## copper tungsten selenide (I-42m)
the Wannier-Mott model (on r2SCAN's masses and permittivity) results
radius of the exciton by the Wannier-Mott model: 6.4 Å
binding energy of the exciton by the Wannier-Mott model: 0.172 eV

## LiPmCu2As2 (P-3m1)
a constant relaxation time in r2SCAN with spin-orbit coupling results
Seebeck coefficient without doping at 300 K: -5 μV/K
Seebeck coefficient with 10²⁰ electrons per cm³ at 300 K from the bands alone: -6 μV/K
Seebeck coefficient with 10²⁰ holes per cm³ at 300 K from the bands alone: -2 μV/K

## Bi2HgTe4 (R-3m)
optB88-vdW results
net magnetic moment: 0.00 μB/atom

## AlWO4 (C2/m), start: r²SCAN
derived from G0W0 from r2SCAN results
calculated mismatch between the G0W0 gap and 1.7 eV: 1.01 eV

## MoOs2Zn (Fm-3m)
r²SCAN results
formation energy: 0.10 eV/atom

## K2Au (Pnma)
r²SCAN results
volume: 38.1 Å³/atom

## Fe3CoN (Pm-3m)
r²SCAN results
largest atomic moment: 2.54 μB
magnetisation: 2.16 T
size of the spin polarisation at Fermi level: 83 %
lead of parallel spins over the best other order: 94 meV per magnetic atom

## Cu2TeBr6 (R-3)
r2SCAN+rVV10 results
density-of-states mass of the electrons: 1.82 mₑ
electron mass in the lightest direction: 0.61 mₑ
electron mass in the heaviest direction: 6.92 mₑ
electrons' distance to the next band at their edge: 0.38 eV
density-of-states mass of the holes: 13.16 mₑ
hole mass in the lightest direction: 3.35 mₑ

## NbOF2 (C2)
r2SCAN+D4 results
calculated band gap: 0.52 eV

## MgCd3Se4 (P-43m)
r2SCAN+rVV10 with independent particles and r2SCAN+rVV10's gap, where absorption reaches 1 per μm results
photon energy at which absorption reaches 1 per μm: 1.59 eV

## Na3AgBr4 (Pm-3m)
optB86b-vdW results
formation energy: -1.29 eV/atom

## Y2Pd2In (P4/mbm)
r2SCAN, from the Fermi surface results
mean plasma frequency: 3.58 eV